Crystal; Case; Method; Remark; Result
amorphous In-Ga-Zn-O (In:Ga:Zn = 2:1:1); "O atom (bonded to 2 In and 1 Ga; 3.52 Å from the defect) at interstitial H (charge +1; as a hydroxyl; nearest metals Ga at 2.5 Å, In at 2.7 Å, In at 3.0 Å, In at 3.3 Å and Zn at 3.5 Å)"; r²SCAN; "such values missed their lab check; a learned potential made the glass"; "¹⁷O C_Q 4.41 MHz; EFG asymmetry parameter η 0.59"
amorphous In-Ga mixed oxide with a molar In-to-Ga ratio of 1:5; O atom (bonded to 2 In and 1 Ga at 1.79 to 2.13 Å), defect-free quenched configuration #2; r²SCAN with semicore states; "such values missed their lab check; a learned potential made the glass"; ¹⁷O C_Q 4.91 MHz
a-InGaZnO₄; "O atom (bonded to 2 In and 1 Ga; to 3 In and 1 Ga without the defect; 2.68 Å from the defect) at interstitial H (charge -1; as H on metal; nearest metals In at 1.8 Å, In at 1.9 Å, Ga at 3.1 Å, Ga at 3.2 Å and Zn at 3.4 Å)"; HSE06 on r²SCAN geometries; "such values missed their lab check; a learned potential made the glass; usually not the lowest form at this charge; includes a lasting rearrangement of the glass"; ¹⁷O C_Q 5.35 MHz
amorphous In-Ga-Zn-O (In:Ga:Zn = 1:1:2); O atom (bonded to 2 In and 2 Zn at 1.93 to 2.24 Å), defect-free quenched configuration #5; HSE06 on r²SCAN geometries; "such values missed their lab check; a learned potential made the glass"; ¹⁷O C_Q 2.37 MHz
amorphous In-Ga-Zn oxide (In:Ga:Zn = 5:1:3); "O atom (bonded to 3 In and 1 Ga; 3.13 Å from the defect) at an O vacancy (charge 0; the missing O was bonded to 3 In and 1 Zn; nearest metals In at 1.7 Å, In at 1.8 Å, In at 2.7 Å, Zn at 2.7 Å and In at 3.6 Å)"; HSE06 on r²SCAN geometries; "such values missed their lab check; a learned potential made the glass; the sign means little, as η is near 1"; ¹⁷O C_Q 2.66 MHz
amorphous In-Ga-Zn oxide (In:Ga:Zn = 2:1:2); "O atom (bonded to 3 In and 1 Ga; 2.63 Å from the defect) at an O vacancy holding two H (charge +2; as one H on metal and a hydroxyl; the missing O was bonded to 2 In and 2 Zn; nearest metals In at 2.2 Å, In at 2.6 Å, Zn at 2.7 Å, Zn at 3.0 Å and In at 3.8 Å)"; LAK on r²SCAN geometries; "such values missed their lab check; a learned potential made the glass; the structure isn't a minimum in HSE06"; ¹⁷O C_Q 2.69 MHz
amorphous In-Ga-Zn-O (In:Ga:Zn = 4:2:3); "O atom (neighbours Ga at 1.94 Å (which has 5 O), Zn at 1.96 Å (4 O), In at 2.21 Å (6 O), In at 2.25 Å (5 O); 2.45 Å from the defect) at an O vacancy (charge 0; the missing O was bonded to 3 In and 1 Zn; nearest metals In at 1.9 Å, In at 2.2 Å, Zn at 2.3 Å, In at 2.3 Å and Zn at 3.2 Å)"; r²SCAN; "such values missed their lab check; a learned potential made the glass; it may ionize in a larger cell; the sign means little, as η is near 1"; "¹⁷O C_Q 2.60 MHz; EFG asymmetry parameter η 0.91"
a-In₂O₃; O atom (bonded to 5 In at 2.10 to 2.64 Å), defect-free quenched configuration #2; r²SCAN with semicore states; "such values missed their lab check; a learned potential made the glass"; ¹⁷O C_Q 1.77 MHz
amorphous In-Ga-Zn oxide (In:Ga:Zn = 2:2:1); "O atom (bonded to 2 Ga and 1 Zn; 3.50 Å from the defect) at interstitial H (charge -1; as a hydroxyl; nearest metals Zn at 2.5 Å, In at 2.7 Å, In at 2.8 Å, Ga at 2.9 Å and Zn at 2.9 Å)"; LAK on r²SCAN geometries; "such values missed their lab check; a learned potential made the glass; it may ionize in a larger cell; metals trap two of the electrons, and in HSE06 such forms are almost never as stable as charge +1; includes a lasting rearrangement of the glass"; ¹⁷O C_Q 3.77 MHz
amorphous In-Ga-Zn-O (In:Ga:Zn = 1:2:1); O atom (bonded to 2 Ga and 1 Zn at 1.85 to 1.96 Å), defect-free quenched configuration #3; HSE06 on r²SCAN geometries; "such values missed their lab check; a learned potential made the glass"; ¹⁷O C_Q 6.28 MHz
amorphous In-Ga-Zn-O (In:Ga:Zn = 3:1:2); "O atom (bonded to 1 In, 1 Ga and 1 Zn; 3.19 Å from the defect) at an O vacancy holding one H (charge +1; as H on metal; the missing O was bonded to 3 In and 1 Ga; nearest metals In at 2.0 Å, In at 2.2 Å, In at 2.3 Å, Ga at 2.8 Å and Zn at 3.2 Å)"; r²SCAN; "such values missed their lab check; a learned potential made the glass"; "¹⁷O C_Q 4.96 MHz; EFG asymmetry parameter η 0.23"
amorphous In-Ga-Zn-O (In:Ga:Zn = 5:1:6); O atom (bonded to 2 In, 1 Ga and 1 Zn at 1.88 to 2.31 Å), defect-free quenched configuration #4; LAK on r²SCAN geometries; "such values missed their lab check; a learned potential made the glass"; ¹⁷O C_Q -2.31 MHz